- intermetallic UPd₄Al (space group F-43m): HSE06 volume 17.3 Å³ per atom
- Mg8SeTe7 (space group Pmm2): HISS volume 32.5 Å³ per atom
- Co3GeSi (space group Cmcm), -0.8% biaxial strain in the (001) plane: PBEsol volume 11.6 Å³ per atom
- molybdenum cobalt silicide (MoCo₃Si₄) (space group R3), (0001) in-plane biaxial strain of +0.5%: GFN1-xTB (tight binding) volume 13.1 Å³ per atom
- Bi₆S₂Te₇ (space group C2/m), (100) in-plane biaxial strain of -4.5%: rev-vdW-DF2 volume 33.6 Å³ per atom
- NbSn2PtTe8 (space group P2/m): rev-vdW-DF2 volume 29.4 Å³ per atom
- cobalt platinum nickel silicide (CoPtNi₆Si₈) (space group Pm), (001) in-plane biaxial strain of -2%: PBEsol volume 12.0 Å³ per atom
- intermetallic Mg₂Co₃Ga (space group R-3m): MS-PBEl volume 14.1 Å³ per atom
- Lu2BiO2 (space group I4/mmm): HSEsol volume 18.6 Å³ per atom
- strontium platinum lithium antimonide (Sr₂Pt₃LiSb₄) (space group P-4m2): PET-OMAD-S (machine-learned potential) volume 23.0 Å³ per atom
- ordered Ga₀.₂₅Al₀.₇₅P₀.₇₅As₀.₂₅ (space group P3m1): mBEEF volume 21.0 Å³ per atom
- BSe (space group P63/mmc): rev-vdW-DF2 volume 13.4 Å³ per atom